Computed values

Crystal & Case & Theory & Remark & Result \\
\hline
β-Si3N4(0001) with 6.0 NH2 and 6.0 NH per nm² & band of the Mo-N stretch of N bonded to two C and Mo (mixed with the skeletal bend at C bonded to three C and N; the lower in wavenumber of 2 such; one mode per cell) at the reacting site after the step N-H* + Mo(NtBu)2(NMe2)2 → N-Mo(NtBu)2(NMe2)* + HNMe2, 1.5 nm² cell & PBEsol & such values missed their lab check in r2SCAN+rVV10; the product may have lower forms; less sure, as it couples to atoms that were held & harmonic wavenumber 526 cm-1 \\
low-cristobalite SiO2(101) (single-silanol coverage: 4.9 nm⁻²) & loss peak (mostly the O-H stretch of hydrogen-bonded OH bonded to Si) in the infrared difference spectrum (after less before, reacting groups only, field normal to the surface, 20 cm-1 line width) of the step O-MoOCl3* + H → O-MoOCl2* + HCl (earlier: MoOCl4 binds at O-H and loses Cl as HCl), 1.6 nm² cell & r2SCAN+rVV10 & such values missed their lab check in r2SCAN+rVV10; the product may have lower forms & harmonic wavenumber 3671 cm-1 \\
bare (110) surface of rutile SnO2 & band of the antisymmetric Sn-O stretch of O bonded to Hf and three Sn (the higher in wavenumber of 2 such; one mode per cell) at the reacting site after the step HfCl4 → HfCl3* + Cl*, 1.3 nm² cell & PBEsol & such values missed their lab check in r2SCAN+rVV10; the product may have lower forms; less sure, as it couples to atoms that were held & harmonic wavenumber 586 cm-1 \\
amorphous InGaZnO4 with 6.9 OH per nm² & band of the Si-Cl stretch of Cl bonded to Si (the lower in wavenumber of 2 such; one mode per cell) at the reacting site after the step O-Si(SiCl3)Cl2* + H2O → O-Si(SiCl3)Cl(OH)* + HCl (earlier: Si2Cl6 binds at O-H and loses Cl as HCl; SiCl3 = trichlorosilyl), 1.2 nm² cell & PBEsol & such values missed their lab check in r2SCAN+rVV10; one small patch, and a learned potential made the glass; another conformer than in r2SCAN+rVV10; the product may have lower forms & harmonic wavenumber 443 cm-1 \\
hydroxylated monoclinic HfO2(001), with 7.6 bridging OH per nm² & band of the antisymmetric Mo-O stretch of O bonded to two Hf and Mo (mixed with the symmetric Hf-O stretch of O bonded to two Hf and Mo; the lower in wavenumber of 2 such; one mode per cell) at the reacting site after the step O-H* + O-MoO2Cl* → (O)2MoO2* + HCl (earlier: MoO2Cl2 binds at O-H and loses Cl as HCl), 1.1 nm² cell & PBEsol & such values missed their lab check in r2SCAN+rVV10; the product may have lower forms; less sure, as it couples to atoms that were held & harmonic wavenumber 541 cm-1 \\
Si(110) surface with all other sites capped by H & band of the bend of SiH bonded to Ge and two Si (2 modes per cell) beside the reacting site before the step GeH4(g) → GeH3* + H* (at two bonded surface atoms (bare Ge and bare Ge)), 1.3 nm² cell & r2SCAN+rVV10 & - & ω_harm (intensity-weighted mean) 620 cm-1; harmonic freq. (deuterated, H → D) 459 cm-1 \\
4H-carborundum & Si–Si defect pair (SiC–SiC), 4H polytype, charge 0, Cs symmetry, local vibrational mode: the 2nd highest of 5, mainly a stretch of Si-Si, in a phonon gap & r2SCAN & its lab check passed, but had no case like this & harmonic wavenumber 682 cm-1; harmonic frequency with the defect's ²⁸Si replaced by ³⁰Si 675 cm-1; harmonic frequency with ³⁰Si replacing ²⁸Si at a nearby Si site 672 cm-1 \\
pristine Ru(0001) slab & band of the rock of CH3 bonded to three Ru (the lower in wavenumber of 2 such; one mode per cell) at the reacting site after the step GaMe3 → GaMe2* + Me*, 1.0 nm² cell & rev-vdW-DF2 & such values missed their lab check in r2SCAN+rVV10; the product may have lower forms & harmonic wavenumber 421 cm-1 \\
La2O3(0001) (hexagonal, hydroxylated, 10.0 OH/nm²) & band of the bend of OH bonded to Hf and two La (the 2nd highest in wavenumber of 3 such; one mode per cell) at the reacting site before the step O-H* + O-HfCl3* → (O)2HfCl2* + HCl (earlier: HfCl4 binds at O-H and loses Cl as HCl), 1.2 nm² cell & r2SCAN+rVV10 & such values missed their lab check in r2SCAN+rVV10; one of several forms of this termination & harmonic wavenumber 791 cm-1; harmonic freq. (deuterated, H → D) 578 cm-1 \\
pristine Ir(111) slab & band of the antisymmetric C-H stretch of CH3 bonded to C (4 modes per cell) at the reacting site after the step ZnEt* → Zn* + Et* (earlier: ZnEt2 dissociates at its bond to Et), 1.0 nm² cell & PBEsol & such values missed their lab check in r2SCAN+rVV10; the product may have lower forms & ω_harm (intensity-weighted mean) 2951 cm-1 \\
hydroxylated α-Al2O3(0001) slab bearing 15.3 bridging OH per square nanometer of surface & band of the Al-O stretch of OH bonded to two Al (mixed with the antisymmetric Si-C stretch of CH3 bonded to Si; 2 modes per cell) at the reacting site before the step O-H* + O-SiMe2(NMe2)* → (O)2SiMe2* + HNMe2 (earlier: SiMe2(NMe2)2 binds at O-H and loses NMe2 as HNMe2), 1.4 nm² cell & r2SCAN+rVV10 & such values missed their lab check in r2SCAN+rVV10 & ω_harm (intensity-weighted mean) 663 cm-1 \\
pristine Mo(110) slab & band of the C-H stretch of CH3 bonded to Ga and Mo (the higher in wavenumber of 2 such; one mode per cell) at the reacting site after the step GaMe3 → GaMe2* + Me*, 1.1 nm² cell & PBEsol & such values missed their lab check in r2SCAN+rVV10; the product may have lower forms & harmonic wavenumber 2966 cm-1 \\